{"compound": "Aurivillius-phase SBT", "space_group": "Cmc2₁", "system": "Mg_Bi defect", "method": "r2SCAN meta-GGA", "Bader charge of the Mg atom in charge state +1 [e]": 1.77, "Bader charge of the Mg atom in charge state -1 [e]": 1.77}